First-principles data

When the H interstitial complexed with a P antisite on the In site (H_i–P_In) in cubic indium(III) phosphide [F-43m, cubic] (trigonal C_3v center, charge q = +1) is calculated with RPBE at r²SCAN's lattice (remark: further local modes may be missing), the H–P bond length at the defect (64-site supercell, single k-point) is 1.440 angstrom and the average distance between the defect P atom and 3 neighboring P atoms (64-site supercell, single k-point) is 2.276 angstrom.